Calculated properties

1. cubic BaCl₂: PBE orientationally averaged effective hole mass (harmonic average) 1.266 m₀